According to MACE-MPA-0+D3(BJ) (machine-learned potential), Bi4HfPt4Zr2 [Aem2, no. 39] has a transverse speed of sound in a polycrystal of 1.766 km/s and an elastic Debye temperature of 203.7 K.